First-principles data

DFT (PBEsol) run on hydrogen-terminated silicon (111) with one hydrogen atom on every surface atom, band of the symmetric C-H stretch of CH3 bonded to C (3 modes per cell) at the reacting site after the step Si-H* + Hf(NEtMe)4 → Si-Hf(NEtMe)3* + HNEtMe, 1.2 nm² cell (remark: not checked against measurements; the product may have lower forms) finished: IR intensity per cell with the field normal to the surface = 0.5 km/mol